Calculated properties

PBE predicts that the tetragonal ordered Si1.5Ge0.5C (100) surface (#119) (d_slab = 6.6 Å) has a density of states within about 0.2 eV of the Fermi energy of 0.203 states/eV per atom.

PBEsol gives the (11-20) surface of VNbN2 (P-6m2) (7.1 Å film) a density of states within about 0.2 eV of the Fermi energy of 0.425 states/eV per atom and a spin polarisation in the vicinity of the Fermi level of -6.97 %.

PBE gives B2 HfRu (Pm-3m) a density of states within about 0.2 eV of the Fermi energy of 0.230 states/eV per atom.

PBE gives the trigonal InAlNSb (11-20) surface (#156) (d_slab = 5.8 Å) (remark: doubtful) a density of states within about 0.2 eV of the Fermi energy of 0.090 states/eV per atom.

PBEsol predicts that the tetragonal Ir2Cu (101) surface (#140) (d_slab = 3.5 Å) has a density of states within about 0.2 eV of the Fermi energy of 1.051 states/eV per atom.

PBEsol predicts that the orthorhombic VCoSi (010) surface (#62) (d_slab = 8.8 Å) has a density of states within about 0.2 eV of the Fermi energy of 1.199 states/eV per atom.

r2SCAN gives the (110) surface of zinc-blende FeN (F-43m) (10.5 Å film) (remark: doubtful) a density of states within about 0.2 eV of the Fermi energy of 0.748 states/eV per atom.

PBEsol predicts that the (111) surface of PtIn2 (Fm-3m) (14.7 Å film) (remark: doubtful) has a density of states within about 0.2 eV of the Fermi energy of 0.387 states/eV per atom.

r2SCAN+D3(BJ) predicts that a nanosheet of orthorhombic titanium oxybromide (#59) (number of layers: 1) has a density of states within about 0.2 eV of the Fermi energy of 0.522 states/eV per atom.

vdW-DF-C09 gives the tetragonal Cu3Se2 (100) surface (#113) (d_slab = 9.4 Å) a density of states within about 0.2 eV of the Fermi energy of 0.681 states/eV per atom.

PBE gives the trigonal WMoC (11-20) surface (#156) (d_slab = 6.1 Å) a density of states within about 0.2 eV of the Fermi energy of 0.800 states/eV per atom.

PBEsol predicts that the orthorhombic RbHg2 (100) surface (#74) (d_slab = 8.0 Å) has a density of states within about 0.2 eV of the Fermi energy of 0.523 states/eV per atom.

r2SCAN gives cubic niobium(IV) carbide a density of states within about 0.2 eV of the Fermi energy of 0.357 states/eV per atom and a mean carrier speed at the Fermi energy of 8.398 10⁵ m/s.

PBEsol predicts that WC-type niobium mononitride has a density of states within about 0.2 eV of the Fermi energy of 0.119 states/eV per atom.

rSCAN gives the rhombohedral antimony (0001) surface (d_slab = 14.7 Å) (remark: doubtful) a density of states within about 0.2 eV of the Fermi energy of 0.095 states/eV per atom.

PW91 predicts that a (11-20) film of CoPdNi (about 8 Å thick, with In for the outermost Pd) has a density of states within about 0.2 eV of the Fermi energy of 1.218 states/eV per atom, a spin polarisation in the vicinity of the Fermi level of -65.87 % and a largest local magnetic moment (spin contribution) of 1.900 μB.